First-principles data

1. BaZrSnO5 [R3m, #160]: r2SCAN meta-GGA mass density 6.34 g/cm3, energy relative to competing phases 63 meV atom⁻¹, atomisation energy per atom 6.05 eV/atom
2. La2CuFeO6 [P21/c]: HSE06 hybrid DFT computed energy band gap 1.47 eV
3. CuNi3O4 [Cmmm, #65]: r2SCAN+U (remark: the magnetic order is undecided) largest atomic magnetic moment 1.66 Bohr magnetons, magnetisation μ0M 0.00 T, min(E_non-FM) − EFM -113 meV per magnetic atom
4. HfZr4C4 [P41, #76]: r2SCAN meta-GGA mass density 7.55 g/cm3, energy relative to competing phases -1 meV atom⁻¹, atomisation energy per atom 7.59 eV/atom, density of states at the Fermi level 0.23 per eV per atom
5. AuGeSe3 [P21/c]: r2SCAN+rVV10 formation energy per atom -0.13 eV/atom
6. La7LuCu6O21 [R-3, #148]: r2SCAN+U cell volume per atom 12.0 Å^3/atom
7. NiCoIr2O6 [P2/m, #10]: r2SCAN+U largest atomic magnetic moment 2.52 Bohr magnetons, magnetisation μ0M 0.00 T, magnitude of the spin polarization at the Fermi level 14 %, min(E_non-FM) − EFM -39.7 meV per magnetic atom
8. AgSbO2F2 [C2/c]: r2SCAN+U+rVV10 total magnetic moment per atom 0.00 μ_B/atom
9. YTh2O2Se3 [I4/mmm]: r2SCAN meta-GGA formation energy per atom -2.89 eV/atom
10. Sc5C3As [Cmcm, #63]: r2SCAN meta-GGA total magnetic moment per atom 0.00 μ_B/atom
11. Fe7Co3Al10 [P4/mmm, #123], (112) surface plane: r2SCAN meta-GGA specific surface energy 2.32 J/m^2
12. Sr4CoN3 [C2/m, #12]: r2SCAN meta-GGA cell volume per atom 22.1 Å^3/atom
13. Cr5B2 [P4/mbm]: r2SCAN meta-GGA cell volume per atom 10.7 Å^3/atom
14. Sr2Co2ScN3 [Cmcm, #63]: r2SCAN meta-GGA mass density 4.69 g/cm3, energy relative to competing phases 167 meV atom⁻¹, atomisation energy per atom 4.75 eV/atom, density of states at the Fermi level 0.26 per eV per atom
15. Y2Zr5O10N2 [P-1, #2]: diffusion Monte Carlo on cohesion (with LDA's fixed nodes, against r2SCAN) change in cohesive energy on going from DFT to diffusion QMC 0.16 eV/atom
16. Sr2Mn2P2NH [Cmcm, #63]: r2SCAN meta-GGA E(lowest collinear) − E(spin spiral) 15.2 meV per magnetic atom, magnitude of the spin-spiral wave vector q 340 ° per nm, spin-spiral period length 2π/q 11 Å, angle away from parallel or antiparallel alignment for the spiral's nearest rotating spins 32 degrees
17. Fe2MoO4 [C2/m, #12]: r2SCAN+U mass density 5.64 g/cm3, energy relative to competing phases -7 meV atom⁻¹
18. Mo2O5 [P-1, #2]: r2SCAN+U largest atomic magnetic moment 1.50 Bohr magnetons, magnetisation μ0M 0.00 T, min(E_non-FM) − EFM -5 meV per magnetic atom
19. YFe5P3 [Pnma, #62], (102) surface plane: r2SCAN meta-GGA specific surface energy 1.60 J/m^2
20. Mn2VO5 [C2/c, #15]: r2SCAN+U min(E_non-FM) − EFM -12.5 meV per magnetic atom
21. TbMo2Fe10 [Immm], double counting: fixed, kelvin: 600: PBEsol+DMFT at 600 K with a fixed double counting (remark: 4f levels left out) relative DMFT spectral weight of the magnetic ions at the poorer gap edge (taken as 0 for no gap or a gap set by a wide band) 0.00 %
22. YRhGaSb3 [P4/nmm]: r2SCAN+rVV10 (remark: the magnetic order is undecided) largest atomic magnetic moment 0.48 Bohr magnetons, magnetisation μ0M 0.00 T, magnitude of the spin polarization at the Fermi level 0.00 %, min(E_non-FM) − EFM 0.0 meV per magnetic atom
23. InMoO4(O2) [P21/c, #14]: r2SCAN+rVV10 formation energy per atom -1.56 eV/atom
24. La2FeCrO6 [P21/c, #14]: r2SCAN+U modulus of elasticity in shear 89 GPa, Young modulus 230 GPa
25. Sn2PO4 [C2]: r2SCAN+rVV10 formation energy per atom -1.77 eV/atom
26. Li2Bi4Se7 [P-3m1, #164]: r2SCAN+rVV10 mass density 6.61 g/cm3, energy relative to competing phases 50 meV atom⁻¹, atomisation energy per atom 3.12 eV/atom, density of states at the Fermi level 0.08 per eV per atom
27. Y5N4 [R-3m]: r2SCAN meta-GGA mass density 4.83 g/cm3, energy relative to competing phases 166 meV atom⁻¹, atomisation energy per atom 5.99 eV/atom, density of states at the Fermi level 0.24 per eV per atom
28. GdIn2O4 [R-3m, #166]: r2SCAN meta-GGA formation energy per atom -2.29 eV/atom
29. ScNiCuAl [F-43m, #216]: r2SCAN meta-GGA bulk modulus K 130 GPa
30. Mn2AlSn3Si3 [Cmmm, #65]: r2SCAN meta-GGA total magnetic moment per atom 0.03 μ_B/atom
31. MnHf2TaN5 [C2]: r2SCAN meta-GGA mass density 9.71 g/cm3, energy relative to competing phases 31 meV atom⁻¹, atomisation energy per atom 6.74 eV/atom
32. Rb2PdCr2Te4 [Fmmm, #69]: HSEsol cell volume per atom 32.1 Å^3/atom